Calculated properties

Crystal, Symmetry, System, Method, Remark, Result
complexation equilibrium [TiCl3(OH)(H2O)2] + H⁺ + Cl⁻ ⇌ [TiCl4(H2O)2] + H2O in aqueous medium, -, -, ωB97M-V/C-PCM//B3LYP-D4 with no outer waters and a literature proton hydration energy, "not checked against measurements, and ωB97M-V/SMD's mean absolute error on binding constants is 8.1 log units", log K_eq at 25 °C -6.5
Si vacancy with added 2 H near the interface of SiO2 on the polar faces of 4H-SiC, -, "d = 3.2 Å into 4H-SiC, interface 1: SiO2/Si-face 4H-SiC(0001)", DFT-HSE06, one site in one model; not checked against measurements, binding energy (positive if bound) relative to 2 separate atoms of interstitial H 7.0 Å into the 4H-SiC (Fermi level at the CBM of 4H-SiC) 5.66 eV
"loss of one H atom from adsorbed CNH to the surface, forming CN* and H*, on Si-terminated NiSi2(111)", -, -, r²SCAN+rVV10//rev-vdW-DF2, the same calculation in rev-vdW-DF2 missed its lab check, "intrinsic activation energy of the surface step, from the adsorbed reactant 0.58 eV"
yttrium nickel arsenide Y2Ni12As7, No. 174, crystal structure from r2SCAN, r²SCAN+SOC + Boltzmann transport with a constant mean free path, the same calculation in r2SCAN missed its lab check; so anisotropic that a polycrystal's value can lie far from the mean, "ordinary low-field Hall coefficient R_H for B ∥ a at 295 K (negative for electrons) 5.93 ×10⁻¹⁰ m³/C; low-field ordinary R_H (295 K, H ∥ c) 11.3 ×10⁻¹⁰ m³/C; ordinary Hall coefficient R_0 in the weak-field limit at 295 K, averaged over directions (negative for electron-like carriers) 7.72 ×10⁻¹⁰ m³/C"
clean (0001) facet of Ru, -, "reaction HCOOH → CHO2* + H* (by C-H scission), cell footprint 1.01 nm²", r²SCAN+rVV10, not checked against measurements, "energy change from isolated reactants to adsorbed products, surface annealed -1.74 eV"
clean (110) facet of Mo, -, "reaction Hf(OiPr)4 → Hf(OiPr)3* + OiPr* (Hf(OiPr)4 = tetraisopropoxohafnium), supercell area 1.54 nm², p_gas = 10 Pa", transition-state theory on rev-vdW-DF2//r²SCAN+rVV10, "this method missed its lab check on sticking probabilities; the product can fall back, so it assumes a further step that takes 1 s", "log₁₀ of the net reaction rate per surface site (s⁻¹) at 150 °C, side reactions ignored 3.9; log₁₀ of the net reaction rate per surface site (s⁻¹) at 250 °C, side reactions ignored 3.5; log₁₀ of the net reaction rate per surface site (s⁻¹) at 350 °C, side reactions ignored 3.2; log₁₀ of the net reaction rate per surface site (s⁻¹) at 450 °C, side reactions ignored 3.0"
an isolated pair of neutral H and Cd atoms, -, "lowest electronic state found, relative to the separate atoms", scalar-relativistic Hartree-Fock, not checked against measurements, pair potential V(r) at r = 0.05 Å 9011.9 eV; pair potential V(r) at r = 0.07 Å 5629.0 eV; pair potential V(r) at r = 0.1 Å 3274.7 eV; pair potential V(r) at r = 0.125 Å 2262.5 eV; pair potential V(r) at r = 0.15 Å 1644.0 eV; pair potential V(r) at r = 0.2 Å 972.4 eV
ZrO2, Pca21, Mo on Zr's site, r²SCAN with HSE06 band edges, a charge may not be stable; the carriers may be the host's own, lowest charge state that is stable -4 e